Computed values

r2SCAN run on Rh7 Sb6 Sc4 (Im-3m) finished: Fermi-level DOS including spin-orbit effects = 0.51 per eV per atom